MgScCu4 (space group No. 216) by SevenNet-l3i5 (machine-learned potential) → formation energy per atom -0.23 eV atom⁻¹
Ba3PtAu2P3 (space group No. 155) by PBEsol → formation energy per atom -0.99 eV atom⁻¹
Na2LaAgI6 (space group No. 164) by HSE06 → formation energy per atom -1.31 eV atom⁻¹
Ca4IrRhAg2N2 (space group No. 139) by SOGGA11 → formation energy per atom -0.42 eV atom⁻¹
ZnNiO2 (space group Pmmm) by RPA@r²SCAN (remark: doubtful: it includes the strain energy of another functional's geometry) → formation energy per atom -1.37 eV atom⁻¹
HfZr4Zn (space group No. 123) by LAK (remark: doubtful: it includes the strain energy of another functional's geometry) → formation energy per atom -0.03 eV atom⁻¹
c-In2O3 by r²SCAN → formation energy per atom -1.85 eV atom⁻¹; vs experiment: formation enthalpy = -930.9 kJ/mol, or -1.93 eV/atom (298 K)
CdHgSeTe (space group No. 24) by PBEsol → formation energy per atom -0.31 eV atom⁻¹
Sc3InO (space group No. 47) by rev-vdW-DF2 → formation energy per atom -1.53 eV atom⁻¹
Sc6Co2NiPt3 (space group No. 107) by PBEsol → formation energy per atom -0.81 eV atom⁻¹
AgCuCdGeSe3S (space group No. 1) by PBEsol → formation energy per atom -0.31 eV atom⁻¹
GeSi7C8 (space group No. 216) by PET-OMAD-S (machine-learned potential) → formation energy per atom -0.19 eV atom⁻¹
SnTi2Te6 (space group No. 12) by r²SCAN+rVV10 → formation energy per atom -0.58 eV atom⁻¹
Cd4ZnS5 (space group No. 119) by SevenNet-0 (machine-learned potential) → formation energy per atom -0.66 eV atom⁻¹
Zr2Ta2Au (space group No. 139) by rev-vdW-DF2 (remark: doubtful: it includes the strain energy of another functional's geometry) → formation energy per atom -0.24 eV atom⁻¹
Cs3La3Te2S4 (space group No. 1) by r²SCAN → formation energy per atom -2.01 eV atom⁻¹
TiRhIrIn (space group No. 216) by r²SCAN+rVV10 → formation energy per atom -0.69 eV atom⁻¹
NbMoAs2 (space group Imm2) by r²SCAN+SOC → formation energy per atom -0.53 eV atom⁻¹
RuPdZnGa (space group Pmmm) by PET-OMAD-S (machine-learned potential) → formation energy per atom -0.43 eV atom⁻¹
SnSiO4 (space group Cmmm) by r²SCAN → formation energy per atom -2.27 eV atom⁻¹
Ca2AgSn (space group No. 123) by PBEsol → formation energy per atom -0.51 eV atom⁻¹
CaAuZn2Sn (space group No. 107) by r²SCAN → formation energy per atom -0.45 eV atom⁻¹
SnZn3Se3Te (space group No. 156) by r²SCAN+rVV10 → formation energy per atom -0.56 eV atom⁻¹
Mg3Ti4Al (space group P4/mmm) by optB86b-vdW → formation energy per atom 0.12 eV atom⁻¹
Mg4CdS5 (space group No. 119) by r²SCAN → formation energy per atom -1.48 eV atom⁻¹
MgGeP2 (space group No. 122) by r²SCAN+D3(BJ) → formation energy per atom -0.40 eV atom⁻¹
Zn5SSe4 (space group R3m) by HSE06 (remark: doubtful: it includes the strain energy of another functional's geometry) → formation energy per atom -0.89 eV atom⁻¹
Hg4SnS4Te (space group No. 160) by AM05 → formation energy per atom -0.23 eV atom⁻¹
Zr2SnAsTe2 (space group P-4m2) by HSE06+D3(BJ) → formation energy per atom -1.00 eV atom⁻¹
DyCu3Ga2 (space group No. 191) by MACE-MPA-0 (machine-learned potential) → formation energy per atom -0.32 eV atom⁻¹
SrSnSe2 (space group No. 8) by LDA (remark: doubtful: it includes the strain energy of another functional's geometry) → formation energy per atom -1.25 eV atom⁻¹
In4AlSb5 (space group No. 119) by PET-OMAD-S (machine-learned potential) → formation energy per atom -0.08 eV atom⁻¹